| compound | space group | functional | E_form [eV atom⁻¹] |
|---|---|---|---|
| NaGaGe2O6 pyroxene | - | r²SCAN | -1.95 |
| hexagonal RbMg(CO3)F | #189 | r²SCAN | -2.45 |
| tetragonal HoTiSi | #129 | r²SCAN | -0.74 |
| EuPt2In | Pnma | PBE | -0.75 |
| trigonal Ba2CoPtO6 | #164 | r2SCAN+U | -1.87 |
| hexagonal Zr4AsTe3 | #187 | r²SCAN | -1.08 |
| tetragonal BaMnZnAs2 | #119 | r²SCAN | -0.90 |
| monoclinic WMo2Se6 | #8 | r2SCAN+D4 | -0.71 |